Computed values

formula; space group; case; theory; computed lowest direct band-gap energy E_dir [eV]
HfSi2O6; C222; [100]–[010] shear strain: +5.4%; GLLB-SC; 9.437
TaNbO5; Pmc2_1; -; B3LYP; 4.340
ordered In0.5Ga0.5S; -; sheet; HSE06@PBE; 2.845
Pb2Bi2O5; P2_1/c; -; PBE; 2.293